Calculated properties

GeH4/freestanding 1L-MoS2 with V_S in the top S plane at a concentration of 1 per 16 sites of that plane, coverage 0.72 per nm², intact; r2SCAN+rVV10; deformation energy of the surface 0.00 eV; deformation energy of the adsorbate 0.00 eV; interaction energy of the deformed adsorbate and surface -0.22 eV; nonlocal dispersion term of the adsorption energy -0.16 eV; zero-point energy change on adsorption 0.01 eV; highest harmonic wavenumber of the adsorbate 2169 cm-1
outward diffusion of O at the Si-terminated Mo3Si(110) surface, 1.5 O atoms/nm², from its most stable site up to 2.15 Å deep to that on the surface; r2SCAN+rVV10 + harmonic transition-state theory on rescaled rev-vdW-DF2 geometries and vibrations (remark: not checked against measurements); log10 of the rate constant in s⁻¹ (200 °C) 12.4; log10 of the rate constant in s⁻¹ (300 °C) 12.5; log10 of the rate constant in s⁻¹ (400 °C) 12.6
transition state for the gas-phase silylation reaction TiCl4 + SiHCl3 → Ti(SiCl3)Cl3 + HCl, singlet path; ωB97X-D3(BJ); H-Cl distance (forming bond) 1.44 Å; H-Cl Mayer bond order (forming bond) 0.54
reaction Rh(EtCp)* → Rh(cyclo[C(CHCH3)CHCHCHCH])* + H* on Rh(111) precovered with 3.0 I per nm², 1.01 nm² cell; rev-vdW-DF2; C-H distance in the transition state (breaking bond) 1.53 Å; magnitude of the transition state's imaginary frequency (rigid slab) 883 cm-1; net Bader charge on the adsorbate in the transition state 0.14 e; zero-point correction to the forward barrier -0.19 eV
amorphous InGaZnO4 of low density (4.75 g/cm³), In atom (neighbours O at 2.10, 2.11, 2.15, 2.17 and 2.29 Å; nearest metal Zn at 3.02 Å; 2.97 Å from the defect) at interstitial H (charge +1; as a hydroxyl; nearest metals Ga at 2.5 Å, In at 2.8 Å, In at 2.9 Å, In at 3.0 Å and In at 3.0 Å); LAK on r2SCAN geometries (remark: such values missed their lab check, which had only other elements; a learned potential made the glass; includes a lasting rearrangement of the glass); quadrupole coupling C_Q of ¹¹⁵In 282 MHz; field-gradient asymmetry η 0.36
Si(110) surface with each topmost Si atom bonded to one F atom, etch step (*Si)(*SiF)2SiF + H(g) → (*SiF)2SiHF + *Si• (H• breaking the Si-Si back bond), 1.25 nm² cell; rev-vdW-DF2//r2SCAN+rVV10 (remark: not checked against measurements); reaction energy (from the separated reactants to the product) -1.05 eV
acetic acid (HAc) on a bare (10-10)-oriented AlN substrate, coverage 1.08 per nm², reacted: split into C2H3O2 (on Al) and H (on N), 1 O-H bond opened; HSE06-D3//r2SCAN+rVV10 (remark: not checked against measurements; other products may be lower); reactive adsorption energy from the gas (negative if exothermic) -4.72 eV
MoO(CH3)Cl* fragmentation step giving MoOCl* + CH3* on an Mo(110) slab; RPBE//rev-vdW-DF2 (remark: this method puts whole depositions too far uphill); reaction energy (each species adsorbed separately) -0.68 eV
amorphous In-Ga-O with In:Ga = 1:1, O atom (bonded to 2 In and 1 Ga; 2.50 Å from the defect) at an O vacancy holding one H (charge -1; as H on metal; the missing O was bonded to 4 In; nearest metals In at 2.1 Å, In at 2.3 Å, In at 2.3 Å, In at 2.6 Å and Ga at 3.1 Å); HSE06 on r2SCAN geometries (remark: such values missed their lab check; a learned potential made the glass; it may ionize in a larger cell; metals trap two of the electrons, and in HSE06 such forms are almost never as stable as charge +1); quadrupole coupling C_Q of ¹⁷O 4.83 MHz
interstitial H in amorphous In2O3, 180-atom sample no. 1; hybrid DFT (HSE06) (remark: a learned potential made the glass; not checked against measurements; the RPA puts such levels lower in energy); transition level below conduction band (+1/-1, between each charge's most stable site, counting only the hydride at -1) -1.48 eV; transition level below conduction band (+1/-1, between each charge's most stable site) -1.05 eV
the gas-phase dissociative electron attachment e⁻ + SiMe2(vinyl) → SiMe(vinyl) + CH3⁻; r2SCAN-D4//ωB97X-D3(BJ) (remark: not checked against measurements); thermochemical threshold energy at 0 K 2.90 eV
electron-induced heterolysis WCl2(OH) → WCl2⁺ + OH⁻ in the gas phase; PBE0-D3(BJ)//ωB97X-D3(BJ) (remark: not checked against measurements); thermochemical threshold energy at 0 K 11.20 eV